Calculated properties

[r2SCAN+rVV10] As₂Se₃ (C2/m, No. 12), Gd_As center, 4i Wyckoff site, 6 Se neighbours, mean distance 2.68 Å (remark: this charge state isn't settled): nearest-neighbor Gd-Se distance (charge state -2) = 2.79 angstrom, distance of the Gd atom from the lattice site, charge -2 = 0.20 angstrom